First-principles data

Q: What does r²SCAN give for an In atom (bonded to 5 O; 3.27 Å from the defect) at an O vacancy with one H 2.5 Å away (charge -1; as H on metal; the missing O was bonded to 3 In and 1 Ga; the metals nearest to the vacant site are Ga at 1.6 Å, In at 2.1 Å, In at 2.2 Å, In at 2.4 Å and In at 3.6 Å) in amorphous In-Ga-Zn oxide (In:Ga:Zn = 10:1:1) (remark: not checked against measurements; a learned potential made the glass; the structure isn't a minimum in HSE06; metals trap two of the electrons, and in HSE06 such forms are almost never as stable as charge +1; without the cell's charged background, about 0.2 eV higher per unit of positive charge; with the core hole its sign may differ)?
A: The initial-state In 1s binding-energy shift (relative to its element's mean in the defect-free film) is -0.16 eV and the initial-state In 1s binding-energy shift (relative to the same atom without the defect) is 0.00 eV.

Q: What does r²SCAN give for an In atom (bonded to 4 O; to 5 O without the defect; 2.41 Å from the defect) at interstitial H (charge +1; as a hydroxyl; nearest metals In at 2.4 Å, In at 2.4 Å, In at 3.0 Å, Ga at 3.1 Å and Ga at 3.1 Å) in amorphous In-Ga mixed oxide with a molar In-to-Ga ratio of 2:1 (remark: not checked against measurements; a learned potential made the glass; without the cell's charged background, about 0.2 eV higher per unit of positive charge; with the core hole its sign may differ)?
A: The initial-state In 1s binding-energy shift (relative to its element's mean in the defect-free film) is 0.35 eV and the initial-state In 1s binding-energy shift (relative to the same atom without the defect) is -0.17 eV.

Q: What does r²SCAN give for an In atom (bonded to 5 O; to 6 O without the defect; 3.50 Å from the defect) at interstitial H (charge -1; as H on metal; nearest metals In at 1.8 Å, In at 1.9 Å, In at 2.8 Å, Ga at 3.1 Å and In at 3.5 Å) in amorphous oxide with a metal composition of In:Ga:Zn = 5:1:6 (remark: not checked against measurements; a learned potential made the glass; usually not the lowest form at this charge; includes a lasting rearrangement of the glass; without the cell's charged background, about 0.2 eV higher per unit of positive charge; with the core hole its sign may differ)?
A: The initial-state In 1s binding-energy shift (relative to its element's mean in the defect-free film) is -0.43 eV and the initial-state In 1s binding-energy shift (relative to the same atom without the defect) is 0.13 eV.

Task: estimate the r²SCAN result for an In atom (bonded to 6 O; 2.77 Å from the defect) at interstitial H (charge -1; as a hydroxyl; nearest metals Ga at 2.3 Å, Ga at 2.4 Å, In at 2.7 Å, In at 2.8 Å and In at 3.0 Å) in amorphous oxide with a metal composition of In:Ga:Zn = 2:3:1 (remark: not checked against measurements; a learned potential made the glass; metals trap two of the electrons, and in HSE06 such forms are almost never as stable as charge +1; includes a lasting rearrangement of the glass; without the cell's charged background, about 0.2 eV higher per unit of positive charge; with the core hole its sign may differ).
Answer: initial-state In 1s binding-energy shift (relative to its element's mean in the defect-free film) 0.39 eV and initial-state In 1s binding-energy shift (relative to the same atom without the defect) 0.24 eV

Task: estimate the r²SCAN result for an In atom (bonded to 4 O; to 5 O without the defect; 2.25 Å from the defect) at an O vacancy with one H 2.7 Å away (charge -1; as H on metal; the missing O was bonded to 4 In; the metals nearest to the vacant site are In at 1.9 Å, In at 2.3 Å, In at 2.6 Å, In at 2.7 Å and In at 2.8 Å) in amorphous oxide with a metal composition of In:Ga:Zn = 3:1:1 (remark: not checked against measurements; a learned potential made the glass; it may ionize in a larger cell; metals trap two of the electrons, and in HSE06 such forms are almost never as stable as charge +1; without the cell's charged background, about 0.2 eV higher per unit of positive charge; with the core hole its sign may differ).
Answer: initial-state In 1s binding-energy shift (relative to its element's mean in the defect-free film) -0.04 eV and initial-state In 1s binding-energy shift (relative to the same atom without the defect) 0.40 eV

Task: estimate the r²SCAN result for an In atom (bonded to 5 O; to 6 O without the defect; 2.71 Å from the defect) at an O vacancy with one H 3.7 Å away (charge -1; as H on metal; the missing O was bonded to 3 In; the metals nearest to the vacant site are In at 1.9 Å, In at 2.0 Å, In at 2.4 Å, In at 2.7 Å and Zn at 4.0 Å) in amorphous In-Zn mixed oxide with a molar In-to-Zn ratio of 5:1 (remark: not checked against measurements; a learned potential made the glass; the structure isn't a minimum in HSE06; it may ionize in a larger cell; metals trap two of the electrons, and in HSE06 such forms are almost never as stable as charge +1; without the cell's charged background, about 0.2 eV higher per unit of positive charge; with the core hole its sign may differ).
Answer: initial-state In 1s binding-energy shift (relative to its element's mean in the defect-free film) 0.24 eV and initial-state In 1s binding-energy shift (relative to the same atom without the defect) 0.20 eV

Q: What does r²SCAN give for an In atom (neighbours O at 2.06, 2.19, 2.24 and 2.32 Å; H at 1.73 Å; nearest metal Zn at 2.94 Å; 1.73 Å from the defect) at an O vacancy with one H 4.3 Å away (charge +1; as H on metal; the missing O was bonded to 3 Ga and 1 Zn; the metals nearest to the vacant site are Ga at 2.1 Å, Zn at 2.2 Å, Ga at 2.4 Å, Ga at 2.5 Å and Ga at 3.1 Å) in low-density amorphous InGaZnO<sub>4</sub> (5.53 g/cm³) (remark: not checked against measurements; a learned potential made the glass; the structure isn't a minimum in HSE06; without the cell's charged background, about 0.2 eV higher per unit of positive charge; with the core hole its sign may differ)?
A: The initial-state In 1s binding-energy shift (relative to its element's mean in the defect-free film) is 0.39 eV and the initial-state In 1s binding-energy shift (relative to the same atom without the defect) is 0.48 eV.

Task: estimate the r²SCAN result for an In atom (bonded to 5 O; to 6 O without the defect; 2.67 Å from the defect) at an O vacancy (charge +2; the missing O was bonded to 2 In and 2 Zn; nearest metals Zn at 2.1 Å, In at 2.4 Å, Zn at 2.5 Å, In at 2.7 Å and In at 3.2 Å) in amorphous In-Zn mixed oxide with a molar In-to-Zn ratio of 2:1 (remark: not checked against measurements; a learned potential made the glass; without the cell's charged background, about 0.2 eV higher per unit of positive charge; with the core hole its sign may differ).
Answer: initial-state In 1s binding-energy shift (relative to its element's mean in the defect-free film) 0.17 eV and initial-state In 1s binding-energy shift (relative to the same atom without the defect) 0.44 eV

Q: What does r²SCAN give for an In atom (bonded to 6 O; 3.85 Å from the defect) at an O vacancy holding one H (charge -1; as H on metal; the missing O was bonded to 1 In, 1 Ga and 1 Zn; nearest metals In at 1.9 Å, Ga at 2.0 Å, Zn at 2.4 Å, In at 2.5 Å and Ga at 3.0 Å) in amorphous oxide with a metal composition of In:Ga:Zn = 3:2:1 (remark: not checked against measurements; a learned potential made the glass; it may ionize in a larger cell; metals trap two of the electrons, and in HSE06 such forms are almost never as stable as charge +1; includes a lasting rearrangement of the glass; without the cell's charged background, about 0.2 eV higher per unit of positive charge; with the core hole its sign may differ)?
A: The initial-state In 1s binding-energy shift (relative to its element's mean in the defect-free film) is 0.15 eV and the initial-state In 1s binding-energy shift (relative to the same atom without the defect) is 0.14 eV.

Q: What does r²SCAN give for an In atom (bonded to 6 O; 2.76 Å from the defect) at interstitial H (charge -1; as a hydroxyl; nearest metals Ga at 2.5 Å, Ga at 2.6 Å, In at 2.8 Å, Ga at 2.8 Å and Ga at 3.6 Å) in amorphous oxide with a metal composition of In:Ga:Zn = 1:4:1 (remark: not checked against measurements; a learned potential made the glass; metals trap two of the electrons, and in HSE06 such forms are almost never as stable as charge +1; without the cell's charged background, about 0.2 eV higher per unit of positive charge; with the core hole its sign may differ)?
A: The initial-state In 1s binding-energy shift (relative to its element's mean in the defect-free film) is -0.39 eV and the initial-state In 1s binding-energy shift (relative to the same atom without the defect) is -0.13 eV.

Q: What does r²SCAN give for an In atom (bonded to 5 O; 3.25 Å from the defect) at interstitial H (charge -1; as H on metal; nearest metals Ga at 1.7 Å, In at 1.9 Å, Ga at 3.1 Å, Ga at 3.2 Å and In at 3.2 Å) in amorphous In-Ga mixed oxide with a molar In-to-Ga ratio of 1:2 (remark: not checked against measurements; a learned potential made the glass; usually not the lowest form at this charge; includes a lasting rearrangement of the glass; without the cell's charged background, about 0.2 eV higher per unit of positive charge; with the core hole its sign may differ)?
A: The initial-state In 1s binding-energy shift (relative to its element's mean in the defect-free film) is 0.19 eV and the initial-state In 1s binding-energy shift (relative to the same atom without the defect) is -0.03 eV.

Q: What does r²SCAN give for an In atom (with a share of the trapped electrons; neighbours O at 2.08, 2.14 and 2.24 Å; nearest metal Zn at 2.46 Å; 3.08 Å from the defect) at an O vacancy holding one H (charge -1; as H on metal; the missing O was bonded to 3 Zn; nearest metals Zn at 1.7 Å, Zn at 1.7 Å, Zn at 2.8 Å, Zn at 3.1 Å and In at 3.1 Å) in amorphous In-Zn mixed oxide with a molar In-to-Zn ratio of 1:2 (remark: not checked against measurements; a learned potential made the glass; it may ionize in a larger cell; metals trap two of the electrons, and in HSE06 such forms are almost never as stable as charge +1; includes a lasting rearrangement of the glass; without the cell's charged background, about 0.2 eV higher per unit of positive charge; with the core hole its sign may differ)?
A: The initial-state In 1s binding-energy shift (relative to its element's mean in the defect-free film) is -0.16 eV and the initial-state In 1s binding-energy shift (relative to the same atom without the defect) is -0.16 eV.

Task: estimate the r²SCAN result for an In atom (bonded to 6 O; to 7 O without the defect; 3.25 Å from the defect) at an O vacancy with one H 3.7 Å away (charge -1; as H on metal; the missing O was bonded to 2 In and 1 Ga; the metals nearest to the vacant site are In at 2.0 Å, In at 2.0 Å, In at 3.4 Å, In at 3.4 Å and In at 3.5 Å) in amorphous In-Ga mixed oxide with a molar In-to-Ga ratio of 3:1 (remark: not checked against measurements; a learned potential made the glass; metals trap two of the electrons, and in HSE06 such forms are almost never as stable as charge +1; without the cell's charged background, about 0.2 eV higher per unit of positive charge; with the core hole its sign may differ).
Answer: initial-state In 1s binding-energy shift (relative to its element's mean in the defect-free film) 0.05 eV and initial-state In 1s binding-energy shift (relative to the same atom without the defect) -0.08 eV

Q: What does r²SCAN give for an In atom (bonded to 5 O; 2.87 Å from the defect) at interstitial H (charge +1; as a hydroxyl; nearest metals In at 2.6 Å, In at 2.7 Å, In at 2.8 Å, In at 2.9 Å and In at 2.9 Å) in amorphous In<sub>2</sub>O<sub>3</sub> (a-In<sub>2</sub>O<sub>3</sub>) (remark: not checked against measurements; a learned potential made the glass; without the cell's charged background, about 0.2 eV higher per unit of positive charge; with the core hole its sign may differ)?
A: The initial-state In 1s binding-energy shift (relative to its element's mean in the defect-free film) is 0.19 eV and the initial-state In 1s binding-energy shift (relative to the same atom without the defect) is 0.33 eV.

Q: What does r²SCAN give for an In atom (bonded to 6 O; 2.76 Å from the defect) at an O vacancy (charge +2; the missing O was bonded to 2 In and 1 Zn; nearest metals Zn at 2.1 Å, In at 2.4 Å, In at 2.8 Å, Zn at 3.1 Å and Zn at 3.1 Å) in amorphous oxide with a metal composition of In:Ga:Zn = 2:1:3 (remark: not checked against measurements; a learned potential made the glass; includes a lasting rearrangement of the glass; without the cell's charged background, about 0.2 eV higher per unit of positive charge; with the core hole its sign may differ)?
A: The initial-state In 1s binding-energy shift (relative to its element's mean in the defect-free film) is 0.39 eV and the initial-state In 1s binding-energy shift (relative to the same atom without the defect) is 0.31 eV.